Calculated properties

CH$_{3}$CHO* → CH$_{3}$CO* + H* on Pt(111) / harmonic transition-state theory on RPBE//rev-vdW-DF2 / base-10 logarithm of the per-site reverse rate constant in s⁻¹ at 300 °C and unit coverages 2.3 / log10 of the reaction probability per gas-surface collision at 300 °C -9.5